[DFT-r2SCAN] underdense amorphous InGaZnO4 of density 5.24 g/cm³, In atom (neighbours O at 2.08, 2.08 and 2.20 Å; nearest metal Zn at 3.04 Å; 4.01 Å from the defect) with the most spin in its sphere at an O vacancy holding one H (charge 0; as H on metal; the missing O was bonded to 2 Ga and 1 Zn; nearest metals Zn at 1.8 Å, Ga at 2.0 Å, Ga at 2.8 Å, Ga at 3.7 Å and Ga at 4.0 Å) (remark: not checked against measurements; a learned potential made the glass; this method's Ga and In couplings were 30 to 70% too small in two measured radicals; the isotropic part lacks core polarization; this form is never the stable one in HSE06): a_iso(¹¹⁵In) = 6471 MHz, smallest-magnitude eigenvalue of the In-115 hyperfine matrix = 6381 MHz, ¹¹⁵In A-tensor principal value (middle by absolute value) = 6383 MHz, largest-magnitude eigenvalue of the In-115 hyperfine matrix = 6650 MHz
[DFT-r2SCAN] amorphous In-Ga-Zn oxide (In:Ga:Zn = 3:2:1), In atom (neighbours O at 2.06, 2.06, 2.14, 2.25 and 2.26 Å; nearest metal Ga at 2.89 Å; 2.01 Å from the defect) at an O vacancy with one H 3.4 Å away (charge 0; as H on metal; the missing O was bonded to 2 In and 2 Ga; the metals nearest to the vacant site are Ga at 1.9 Å, In at 2.0 Å, Zn at 2.2 Å, Ga at 2.9 Å and Zn at 3.7 Å) (remark: not checked against measurements; a learned potential made the glass; this method's Ga and In couplings were 30 to 70% too small in two measured radicals; the isotropic part lacks core polarization; this form is never the stable one in HSE06): a_iso(¹¹⁵In) = 356 MHz, smallest-magnitude eigenvalue of the In-115 hyperfine matrix = 332 MHz, ¹¹⁵In A-tensor principal value (middle by absolute value) = 336 MHz, largest-magnitude eigenvalue of the In-115 hyperfine matrix = 399 MHz